When magnesium copper aluminum telluride (Mg2CuAlTe4) (space group #121) is calculated with vdW-DF, the hole effective mass (harmonic mean over directions) is 0.541 m_0, the GH is 15.96 GPa, the polycrystalline Young's modulus (Hill) is 41.71 GPa, the elastic constant C11 is 47.77 GPa and the elastic constant C12 is 28.32 GPa.

We ran PET-OMat-S (machine-learned potential) on IrO2 (space group P42/mnm) (+2.25% shear strain between [110] and [001]) and found that its strain energy is 1.715 meV/atom and its shear stress is 2.273 GPa.